formula; symmetry; case; theory; result; observed
AuCaAs; No. 186; constrained to the CaAuSb lattice; PET-OMAD-S (machine-learned potential); frequency of the lowest Γ-point optical mode (negative values denote imaginary frequencies) 36.33 1/cm; -
ZnGaInO₄; No. 160; -; evGW0@PBEsol; computed E_g^dir 3.256 eV; ZnGaInO4 (R-3m): band gap 3.5 eV (single crystal)
InAuTe₄; No. 12; -; DFT-HSE06; volume per atom 30.9 Å³ per atom; -
TlInSeI6; I-4; -; evGW0@PBEsol; computed E_g^dir 2.226 eV; -